compound  case  theory  a [Å]  ⟨dNN⟩ (dopant site, 4-fold coordination) [Å]  relative change in volume per atom [%]
alpha-magnesium nitride  nickel atom occupying a magnesium lattice site (NiMg), on 1 of 24 sublattice sites  hybrid DFT (HSE06)  9.900  2.124  -0.568